r2SCAN+rVV10 and HSE06 run on triclinic Rb4Fe2S5 [P-1] finished: frequency of the strongest IR mode = 343 cm⁻¹, IIR of the strongest band = 345 km/mol, total IR intensity = 2016 km/mol, largest ωLO among the polar modes = 397 cm⁻¹
r2SCAN and HSE06 run on rhombohedral LiCa3OsO6 [R-3c] finished: frequency of the strongest IR mode = 607 cm⁻¹, IIR of the strongest band = 1779 km/mol, total IR intensity = 9398 km/mol, largest ωLO among the polar modes = 734 cm⁻¹
r2SCAN meta-GGA run on Sr2TmSbO6 [P21/c] finished: frequency of the strongest IR mode = 350 cm⁻¹, IIR of the strongest band = 978 km/mol, total IR intensity = 7572 km/mol, largest ωLO among the polar modes = 726 cm⁻¹
r2SCAN+rVV10 and r2SCAN run on monoclinic CsGaS3 [P21/c] finished: frequency of the strongest IR mode = 318 cm⁻¹, IIR of the strongest band = 134 km/mol, total IR intensity = 727 km/mol, largest ωLO among the polar modes = 490 cm⁻¹
r2SCAN meta-GGA run on hexagonal Dy3CuGeS7 [P63] finished: frequency of the strongest IR mode = 243 cm⁻¹, IIR of the strongest band = 1604 km/mol, total IR intensity = 4400 km/mol, largest ωLO among the polar modes = 438 cm⁻¹
r2SCAN+rVV10 and r2SCAN run on stibnite-type Bi2S3 finished: frequency of the strongest IR mode = 105 cm⁻¹, IIR of the strongest band = 1655 km/mol, total IR intensity = 4204 km/mol, largest ωLO among the polar modes = 305 cm⁻¹
r2SCAN+U and HSE06 run on monoclinic MgMnF4 [P21/c] finished: frequency of the strongest IR mode = 294 cm⁻¹, IIR of the strongest band = 229 km/mol, total IR intensity = 1568 km/mol, largest ωLO among the polar modes = 586 cm⁻¹
r2SCAN+rVV10 and r2SCAN run on orthorhombic Ba4Te3Se [Cmmm] finished: frequency of the strongest IR mode = 95 cm⁻¹, IIR of the strongest band = 229 km/mol, total IR intensity = 1231 km/mol, largest ωLO among the polar modes = 150 cm⁻¹
r2SCAN meta-GGA run on Sr4Nb2O9 [P63/m] finished: frequency of the strongest IR mode = 644 cm⁻¹, IIR of the strongest band = 4750 km/mol, total IR intensity = 12251 km/mol, largest ωLO among the polar modes = 789 cm⁻¹
r2SCAN meta-GGA run on rhombohedral Sr3HoRhO6 [R-3c] finished: frequency of the strongest IR mode = 400 cm⁻¹, IIR of the strongest band = 1356 km/mol, total IR intensity = 6413 km/mol, largest ωLO among the polar modes = 602 cm⁻¹
r2SCAN+U and HSE06 run on rhombohedral AgCoF3 [R-3c] finished: frequency of the strongest IR mode = 431 cm⁻¹, IIR of the strongest band = 298 km/mol, total IR intensity = 1051 km/mol, largest ωLO among the polar modes = 501 cm⁻¹
r2SCAN meta-GGA run on trigonal ScTiSbO6 [P-31c] finished: frequency of the strongest IR mode = 297 cm⁻¹, IIR of the strongest band = 3114 km/mol, total IR intensity = 11461 km/mol, largest ωLO among the polar modes = 746 cm⁻¹
r2SCAN+rVV10 and r2SCAN run on tetragonal Ba4SnAs4 [P42/nmc] finished: frequency of the strongest IR mode = 108 cm⁻¹, IIR of the strongest band = 759 km/mol, total IR intensity = 2393 km/mol, largest ωLO among the polar modes = 224 cm⁻¹
r2SCAN meta-GGA run on trigonal KScMo2O8 [P-3m1] finished: frequency of the strongest IR mode = 794 cm⁻¹, IIR of the strongest band = 6669 km/mol, total IR intensity = 11677 km/mol, largest ωLO among the polar modes = 976 cm⁻¹
r2SCAN meta-GGA run on tetragonal Cu2GaAlS4 [I-4] finished: frequency of the strongest IR mode = 433 cm⁻¹, IIR of the strongest band = 799 km/mol, total IR intensity = 2272 km/mol, largest ωLO among the polar modes = 469 cm⁻¹
r2SCAN meta-GGA run on trigonal Mg2SiO4 [P-3m1] finished: frequency of the strongest IR mode = 856 cm⁻¹, IIR of the strongest band = 1101 km/mol, total IR intensity = 4160 km/mol, largest ωLO among the polar modes = 1085 cm⁻¹